## reaction Ni(iPr-amd)2* → Ni(CH3CH(CH2)NC(CH3)NCH(CH3)CH3)(iPr-amd)* + H* on Al/Ni-terminated NiAl(110) precovered with 1.8 CH3CH(CH2)CH3 per nm², 1.64 nm² cell, iPr-amd: N,N'-diisopropylacetamidinate
rev-vdW-DF2 results
remark: this method missed its lab check on clean surfaces' barriers; the clean surface was searched harder than the layer; it binds differently on the clean surface
TS energy shift, covered minus clean surface, gas-referenced: 0.39 eV

## Pt2Si (diplatinum silicide) (I4/mmm, no. 139), freestanding 0.81-nm-thick (112)-oriented thin film, decomposed using atomic-sphere projections, conduction along [11-1] at 300 K, film of 4 atomic planes
r2SCAN results
fraction of the ballistic conductance carried by layer 1 from the top (Pt/Si): 28.3 %
fraction of the ballistic conductance carried by layer 2 from the top (Pt/Si): 21.7 %

## amorphous In-Ga oxide (In:Ga = 2:1), In atom (bonded to 6 O; 3.12 Å from the defect) at interstitial H (charge +1; as a hydroxyl; nearest metals Ga at 2.6 Å, In at 2.7 Å, In at 2.8 Å, In at 2.8 Å and Ga at 3.1 Å)
r2SCAN results
remark: not checked against measurements; a learned potential made the glass; without the cell's charged background, about 0.2 eV higher per unit of positive charge; with the core hole its sign may differ
initial-state In 1s binding energy relative to the average for indium in the defect-free film: 0.43 eV
ΔEB(In 1s, initial state) with respect to the same site in the defect-free cell: 0.11 eV

## the aqueous cleavage of the Si-O bond of SiF3-OSiH3 (a cluster model of SiO2) by H3PO4, no further explicit waters, etchant at 1 mol/L, associative path
ωB97M-V/SMD//B3LYP-D4 results
remark: this method missed its lab check
gas-phase electronic contribution to the activation free energy at 25 °C: -23.0 kJ/mol
solvation contribution to the Gibbs free energy of activation (implicit solvent, 25 °C): 24.3 kJ/mol
zero-point vibrational energy (ZPVE) contribution to the Gibbs energy of activation at 25 °C: 4.6 kJ/mol
thermal enthalpy term ΔH‡_therm of the Gibbs energy of activation at 25 °C: 0.0 kJ/mol
activation entropy term −TΔS‡ at 25 °C: 50.1 kJ/mol

## ordered GeSe0.75S0.25 (P-1, no. 2), point defect I_Se, ordered alloy, site 2i, nearest neighbors Ge ×3, mean distance 2.57 Å, μ set to pure-element values
rev-vdW-DF2 with HSE06 band edges results
remark: not checked against measurements
formation energy with the Fermi level at midgap: 0.80 eV
ground-state defect charge for EF − EV = Eg/2: 1 e

## cubic diamond (carbon), C_i–Ge_C, charge -1, spin 1/2, about Cs symmetry, nucleus: C with 3 C at 1.33 to 1.44 Å and 1 Ge at 2.08 Å, part of the defect, 1.33 Å from the atom with the most spin
HSE06 results
A_iso(¹³C): -26.6 MHz
¹³C anisotropic hyperfine parameter b (A∥ = a + 2b): -2.20 MHz
local spin population from Voronoi analysis: 0.001 electrons
s contribution to the site's PAW-sphere spin magnetisation: -0.004 electrons
atomic p spin population ρp (PAW sphere): -0.014 electrons

## interstitial O near the interface of HfO2/SiO2 on Si(001), 0.9 Å into the amorphous HfO2 from interface 2, the first interface of SiO2 with HfO2, bonded to 1 Hf + 1 O + 1 Si at charge 0, bonded to 1 Hf + 2 Si at charge -2, Fermi level at the VBM of Si, against O2 molecules
r2SCAN results
remark: one site in one model; includes a wider rearrangement of the stack; not converged with the cell's size; not checked against measurements
defect formation energy in charge state 0: 0.91 eV

## isolated ZnO(0001) slab of 6 cation planes built from the P6_3mc wurtzite phase, 1 each of Cl⁻ and H⁺ adsorbed on the positive and negative surfaces, respectively, per 2×2 cell of 36 Å²
r2SCAN+rVV10 results
remark: not checked against measurements
⟨d_bond⟩ in cation layer 1 from the P+ face: 1.990 Å
⟨d_bond⟩ in cation layer 2 from the P+ face: 1.949 Å
⟨d_bond⟩ in cation layer 3 from the P+ face: 1.947 Å
⟨d_bond⟩ in cation layer 4 from the P+ face: 1.948 Å
⟨d_bond⟩ in cation layer 5 from the P+ face: 1.948 Å
⟨d_bond⟩ in cation layer 6 from the P+ face: 1.928 Å

## In-Ga-Zn oxide (amorphous, 1:1:4 metal atomic ratio), Zn atom (bonded to 3 O and 1 H; to 4 O without the defect; 1.66 Å from the defect) at an O vacancy holding one H (charge +1; as H on metal; the missing O was bonded to 1 In and 2 Zn; nearest metals Zn at 1.7 Å, Zn at 1.7 Å, Zn at 2.8 Å, In at 3.0 Å and In at 3.3 Å)
r2SCAN results
remark: such values missed their lab check; a learned potential made the glass; includes a lasting rearrangement of the glass; the sign means little, as η is near 1
zinc-67 quadrupolar coupling C_Q: -11.7 MHz
electric field gradient asymmetry parameter: 0.92

## unsaturated bond on a Ga atom bonded to three N atoms, close to the interface of SiO2 on the polar faces of GaN, 0.7 Å into the GaN from interface 1, the Ga face, (0001), of GaN against SiO2, total charge 0, reaction: among the atoms of Ga-H + HF, a step that breaks Ga-H and F-H and forms Ga-F, Ga-H and H-H
r2SCAN results
remark: one path at one site in one model; an end point may not be fully relaxed; the path dips below its start; the path dips below its end; not checked against measurements
energy change of the reaction (products minus reactants): 0.08 eV

## Ta substituting for Ni at the coincidence interface of NiAl(110) with bcc Ta(110), 1 solute per 0.70 nm², 2:3 surface unit cell match, twist angle 0°, Ta strain 0.1% and 0.1%
PBEsol results
remark: not checked against measurements; an idealized interface, with no sites tried inside the Ta
impurity segregation energy at the most favourable site with respect to a substitutional lattice site in bulk NiAl (negative = exothermic): -1.22 eV

## α-cristobalite SiO2(101) with 4.9 single silanols per nm², reaction O-SiMe(NMe2)2* + NH3 → O-SiMe(NH2)(NMe2)* + HNMe2 (co-reactant's ligand exchange; following O-H* + SiMe(NMe2)3 → O-SiMe(NMe2)2* + HNMe2; the grafted Si is bonded to one O of the surface), 1.63 nm² cell
HSE06-D3(BJ)//r2SCAN+rVV10 results
remark: not checked against measurements
ΔE_ads of the pre-reaction complex (negative when bound): -0.67 eV
reaction energy with reactants and products at infinite separation: 0.00 eV
final-state energy with the by-product desorbed, referenced to the isolated reactants (best site found): -0.09 eV
ΔE (separated reactants → adsorbed products, before desorption): -0.40 eV
E_des of the gas-phase product: 0.39 eV

## periodic (111) heterostructure of alternating SrZrO3 and BaZrO3 perovskite layers, superlattice of 3 and 1 alternating cation planes, stress-free, P21, pseudocubic a ≤ b ≤ c, clamped single domain at 0 K
LDA results
remark: not checked against measurements; the cell is polar, so this may be a frozen ferroelectric's response
avg. static dielectric constant κ: 35.3
out-of-plane static relative permittivity: 37.6
static dielectric constant along a: 37.0
static dielectric constant along b: 34.5
static dielectric constant along c: 34.5

## Ti2CN (I4_1/amd, no. 141), vacancy-mediated migration of Pd, ordered compound, not a random alloy, X_Ti–V_Ti pair (X = migrating atom)
PBEsol on r2SCAN geometries results
remark: not checked against measurements; activation energies built on it missed their lab check
3D migration barrier: 3.82 eV
peak energy of the highest impurity–vacancy exchange step, measured from the most strongly bound impurity–vacancy pair: 1.71 eV

## α-quartz germanium dioxide (P3_121, no. 152), point defect Mg_Ge, net magnetization 1 μB (q = -1), 0 μB (q = -2)
HSE06 results
remark: such energies were too low in their lab check
classical (Franck-Condon) emission energy for radiative electron capture at charge -1: 1.55 eV
vertical optical transition energy for electron ionization at q = -2: 3.61 eV
vertical luminescence energy for valence-band hole capture, initial defect charge -2: 1.98 eV
E_abs for hole photoemission to the valence band from q = -1 (vertical): 4.04 eV

## beta-silicon nitride, Ge_Si–C_Si, lowest-energy structure taken separately for each charge
r2SCAN results
remark: not checked against measurements
P_min (q = 0), lowest principal value of the elastic dipole tensor Pij (P > 0 for expansion): -11.8 eV
P2 (q = 0), elastic dipole tensor eigenvalue with P1 ≤ P2 ≤ P3 (positive for expansion): -11.5 eV
elastic dipole tensor, max. principal value (q = 0, > 0 for expansion): -9.6 eV